First-principles data

| Compound | Space group | Case | Theory | Interaction energy of the pair (negative for attraction) [eV] |
|---|---|---|---|---|
| Cs4In2SeCl9 | I4/mmm | middle pair | PET-OMat-S (machine-learned potential) | 0.060 |